| crystal | case | functional | remark | result |
|---|---|---|---|---|
| gas-phase protolysis Ir(acac)3 + CH3OH → Ir(CH3O)(acac)2 + Hacac | Hacac: acetylacetone (enol), acac: acetylacetonate | PW6B95-D3(BJ)//ωB97X-D3(BJ) | the same calculation in ωB97M-V missed its lab check on transition metals' reaction enthalpies | molar reaction enthalpy Δ_rH at T = 298 K 165.5 kJ/mol |
| reaction of Al(C2H5)(NH2)2 with NH3 to form Al(NH2)3 and C2H6 in the gas phase | - | ωB97M-V//ωB97X-D3(BJ) | - | molar reaction enthalpy Δ_rH at T = 298 K -91.3 kJ/mol; reaction Gibbs energy Δ_rG at 100 °C and 1 bar -89.4 kJ/mol; reaction Gibbs energy Δ_rG at 200 °C and 1 bar -89.1 kJ/mol; reaction Gibbs energy Δ_rG at 300 °C and 1 bar -88.8 kJ/mol; reaction Gibbs energy Δ_rG at 400 °C and 1 bar -88.5 kJ/mol |
| the gas-phase protolysis SiH2FN(CH3)2 + HF → SiHF2N(CH3)2 + H2 | - | CCSD(T)//ωB97X-D3(BJ) | - | molar reaction enthalpy Δ_rH at T = 298 K -145.5 kJ/mol |
| reaction of WO(CH3O)2Cl2 with CH3OH to form WO(CH3O)3Cl and HCl in the gas phase | - | PBE0-D3(BJ)//ωB97X-D3(BJ) | the same calculation in ωB97M-V missed its lab check on transition metals' reaction enthalpies | molar reaction enthalpy Δ_rH at T = 298 K 13.6 kJ/mol |
| the gas-phase protolysis Sc(NH2)2Cl + NH3 → Sc(NH2)3 + HCl | - | r²SCAN-D4//ωB97X-D3(BJ) | the same calculation in ωB97M-V missed its lab check on transition metals' reaction enthalpies | molar reaction enthalpy Δ_rH at T = 298 K 126.1 kJ/mol |
| gas-phase reaction of IrH(PF3)3 with CH4 giving the oxidative-addition product IrH2(CH3)(PF3)3 | - | ωB97M-V//ωB97X-D3(BJ) | this method missed its lab check on transition metals' reaction enthalpies | molar reaction enthalpy Δ_rH at T = 298 K -34.2 kJ/mol; reaction Gibbs energy Δ_rG at 100 °C and 1 bar 20.2 kJ/mol; reaction Gibbs energy Δ_rG at 200 °C and 1 bar 34.9 kJ/mol; reaction Gibbs energy Δ_rG at 300 °C and 1 bar 49.4 kJ/mol; reaction Gibbs energy Δ_rG at 400 °C and 1 bar 63.7 kJ/mol |
| the gas-phase silylation CuI + SiH2Cl2 → Cu(SiHCl2) + HI | - | PW6B95-D3(BJ)//ωB97X-D3(BJ) | not checked against measurements | molar reaction enthalpy Δ_rH at T = 298 K 97.9 kJ/mol |
| PtF6 + CH3C(O)OH → Pt(CH3C(O)O)F5 + HF (protonolysis, gas phase) | - | r²SCAN-D4//ωB97X-D3(BJ) | the same calculation in ωB97M-V missed its lab check on transition metals' reaction enthalpies; strong spin-orbit coupling is left out | molar reaction enthalpy Δ_rH at T = 298 K -47.3 kJ/mol |
| IrCl(CO)3 + SiH2Cl2 → IrH(CO)3 + SiHCl3 (gas-phase ligand exchange) | - | ωB97M-V//ωB97X-D3(BJ) | not checked against measurements | molar reaction enthalpy Δ_rH at T = 298 K -26.3 kJ/mol; reaction Gibbs energy Δ_rG at 100 °C and 1 bar -27.3 kJ/mol; reaction Gibbs energy Δ_rG at 200 °C and 1 bar -27.9 kJ/mol; reaction Gibbs energy Δ_rG at 300 °C and 1 bar -28.6 kJ/mol; reaction Gibbs energy Δ_rG at 400 °C and 1 bar -29.4 kJ/mol |
| RhCl3 + HN(CH3)2 → Rh(N(CH3)2)Cl2 + HCl (protonolysis, gas phase) | - | CCSD(T)//ωB97X-D3(BJ) | the same calculation in ωB97M-V missed its lab check on transition metals' reaction enthalpies; a ground state's spin is unsure | molar reaction enthalpy Δ_rH at T = 298 K -23.7 kJ/mol |
| gas-phase oxidative addition of CH3CH2I to Cu(acac) to give Cu(C2H5)(acac)I | acac: acetylacetonate | ωB97M-V//ωB97X-D3(BJ) | this method missed its lab check on transition metals' reaction enthalpies | molar reaction enthalpy Δ_rH at T = 298 K -47.3 kJ/mol; reaction Gibbs energy Δ_rG at 100 °C and 1 bar 16.6 kJ/mol; reaction Gibbs energy Δ_rG at 200 °C and 1 bar 34.5 kJ/mol; reaction Gibbs energy Δ_rG at 300 °C and 1 bar 52.3 kJ/mol; reaction Gibbs energy Δ_rG at 400 °C and 1 bar 70.0 kJ/mol |
| the gas-phase ligand exchange ReCl5 + SiH2I2 → ReCl4I + SiH2ClI | - | r²SCAN-D4//ωB97X-D3(BJ) | not checked against measurements; strong spin-orbit coupling is left out | molar reaction enthalpy Δ_rH at T = 298 K -26.5 kJ/mol |
| homogeneous gas reaction RhH(CO)4 + SiCl2 → Rh(SiHCl2)(CO)4 (bond insertion) | - | ωB97M-V//ωB97X-D3(BJ) | this method missed its lab check on transition metals' reaction enthalpies | molar reaction enthalpy Δ_rH at T = 298 K -185.7 kJ/mol; reaction Gibbs energy Δ_rG at 100 °C and 1 bar -119.2 kJ/mol; reaction Gibbs energy Δ_rG at 200 °C and 1 bar -100.5 kJ/mol; reaction Gibbs energy Δ_rG at 300 °C and 1 bar -81.8 kJ/mol; reaction Gibbs energy Δ_rG at 400 °C and 1 bar -63.2 kJ/mol |
| ZrCl4 + (CH3)2NNH2 → Zr(CH3N(CH3)NH)Cl3 + HCl (protonolysis, gas phase) | - | CCSD(T)//ωB97X-D3(BJ) | the same calculation in ωB97M-V missed its lab check on transition metals' reaction enthalpies | molar reaction enthalpy Δ_rH at T = 298 K -3.5 kJ/mol |
| MoO(CH3)3Cl + Al(CH3)3 → MoO(CH3)4 + Al(CH3)2Cl (gas-phase ligand exchange) | - | r²SCAN-D4//ωB97X-D3(BJ) | not checked against measurements | molar reaction enthalpy Δ_rH at T = 298 K 5.6 kJ/mol |
| gas-phase ligand exchange Ir(hfac)(CO)2 + SiH2Cl2 → IrCl(CO)2 + SiH2ClOC(CF3)(CHC(CF3)(O)) | hfac: hexafluoroacetylacetonate | r²SCAN-D4//ωB97X-D3(BJ) | not checked against measurements | molar reaction enthalpy Δ_rH at T = 298 K 118.0 kJ/mol |
| gas-phase reaction of Ni(CO)3 with SiHCl3 giving the oxidative-addition product NiH(SiCl3)(CO)3 | - | PW6B95-D3(BJ)//ωB97X-D3(BJ) | the same calculation in ωB97M-V missed its lab check on transition metals' reaction enthalpies; the bond is only partly broken in the product | molar reaction enthalpy Δ_rH at T = 298 K -18.5 kJ/mol |
| reaction of Ta(CH3O)2F3 with CH3OH to form Ta(CH3O)3F2 and HF in the gas phase | - | ωB97M-V//ωB97X-D3(BJ) | this method missed its lab check on transition metals' reaction enthalpies | molar reaction enthalpy Δ_rH at T = 298 K 28.2 kJ/mol; reaction Gibbs energy Δ_rG at 100 °C and 1 bar 36.6 kJ/mol; reaction Gibbs energy Δ_rG at 200 °C and 1 bar 39.3 kJ/mol; reaction Gibbs energy Δ_rG at 300 °C and 1 bar 42.1 kJ/mol; reaction Gibbs energy Δ_rG at 400 °C and 1 bar 44.8 kJ/mol |
| InCl3 + Si2Cl6 → In(SiCl3)Cl2 + SiCl4 (silylation, gas phase) | - | PBE0-D3(BJ)//ωB97X-D3(BJ) | not checked against measurements | molar reaction enthalpy Δ_rH at T = 298 K -19.7 kJ/mol |
| the gas-phase ligand exchange Pt(CH3)2(cod) + SiCl4 → Pt(CH3)(cod)Cl + SiCl3CH3 | cod: 1,5-cyclooctadiene | PW6B95-D3(BJ)//ωB97X-D3(BJ) | not checked against measurements | molar reaction enthalpy Δ_rH at T = 298 K -54.6 kJ/mol |
| the gas-phase oxidative addition Pt(CH3)2(CO)2 + SiH2Cl2 → PtH(SiHCl2)(CH3)2(CO)2 | - | r²SCAN-D4//ωB97X-D3(BJ) | the same calculation in ωB97M-V missed its lab check on transition metals' reaction enthalpies | molar reaction enthalpy Δ_rH at T = 298 K 11.5 kJ/mol |
| Zr(CH3)2F2 + Al(CH3)3 → Zr(CH3)3F + Al(CH3)2F (gas-phase ligand exchange) | - | PW6B95-D3(BJ)//ωB97X-D3(BJ) | not checked against measurements | molar reaction enthalpy Δ_rH at T = 298 K 32.2 kJ/mol |
| reaction of TiBr4 with CH3CH2OH to form Ti(CH3CH2O)Br3 and HBr in the gas phase | - | CCSD(T)//ωB97X-D3(BJ) | the same calculation in ωB97M-V missed its lab check on transition metals' reaction enthalpies | molar reaction enthalpy Δ_rH at T = 298 K -21.5 kJ/mol |
| gas-phase ligand exchange W((CH3)3CN)2(N(CH3)2)2 + AlH3 → WH((CH3)3CN)2(N(CH3)2) + AlH2(N(CH3)2) | - | ωB97M-V//ωB97X-D3(BJ) | not checked against measurements | molar reaction enthalpy Δ_rH at T = 298 K -39.4 kJ/mol; reaction Gibbs energy Δ_rG at 100 °C and 1 bar -47.2 kJ/mol; reaction Gibbs energy Δ_rG at 200 °C and 1 bar -50.4 kJ/mol; reaction Gibbs energy Δ_rG at 300 °C and 1 bar -53.7 kJ/mol; reaction Gibbs energy Δ_rG at 400 °C and 1 bar -57.2 kJ/mol |
| gas-phase reaction WO2Cl2 + CH3CH(CH3)OH → WO2(CH3CH(CH3)O)Cl + HCl | - | PBE0-D3(BJ)//ωB97X-D3(BJ) | the same calculation in ωB97M-V missed its lab check on transition metals' reaction enthalpies | molar reaction enthalpy Δ_rH at T = 298 K -7.4 kJ/mol |
| reaction of MoCl2F4 with HCl to form MoCl3F3 and HF in the gas phase | - | ωB97M-V//ωB97X-D3(BJ) | this method missed its lab check on transition metals' reaction enthalpies | molar reaction enthalpy Δ_rH at T = 298 K 28.1 kJ/mol; reaction Gibbs energy Δ_rG at 100 °C and 1 bar 29.1 kJ/mol; reaction Gibbs energy Δ_rG at 200 °C and 1 bar 29.5 kJ/mol; reaction Gibbs energy Δ_rG at 300 °C and 1 bar 29.9 kJ/mol; reaction Gibbs energy Δ_rG at 400 °C and 1 bar 30.3 kJ/mol |
| reaction of SnCl4 with H2O2 to form Sn(OOH)Cl3 and HCl in the gas phase | - | CCSD(T)//ωB97X-D3(BJ) | - | molar reaction enthalpy Δ_rH at T = 298 K 51.6 kJ/mol |
| the gas-phase reaction CH2CCHCHCHCCH → CH2CCHCCCCH + H2 | - | CCSD(T)//PBE0-D3(BJ) | not checked against measurements | enthalpy change for the reaction at 298 K 177.5 kJ/mol |
| gas-phase protolysis Cu(acac)2 + (CH3)2NNH2 → Cu(CH3N(CH3)NH)(acac) + Hacac | Hacac: acetylacetone (enol), acac: acetylacetonate | PBE0-D3(BJ)//ωB97X-D3(BJ) | the same calculation in ωB97M-V missed its lab check on transition metals' reaction enthalpies | molar reaction enthalpy Δ_rH at T = 298 K 64.5 kJ/mol |
| the gas-phase insertion B(CH3)3 + SiHCl → CH3B(CH3)SiHClCH3 | - | r²SCAN-D4//ωB97X-D3(BJ) | - | molar reaction enthalpy Δ_rH at T = 298 K -187.4 kJ/mol |
| reaction of SiF4 with PH3 to form PH2SiF3 and HF in the gas phase | - | CCSD(T)//ωB97X-D3(BJ) | - | molar reaction enthalpy Δ_rH at T = 298 K 135.1 kJ/mol |
| Ti(CH3)F3 + Al(CH3)3 → Ti(CH3)2F2 + Al(CH3)2F (gas-phase ligand exchange) | - | PW6B95-D3(BJ)//ωB97X-D3(BJ) | not checked against measurements | molar reaction enthalpy Δ_rH at T = 298 K 4.8 kJ/mol |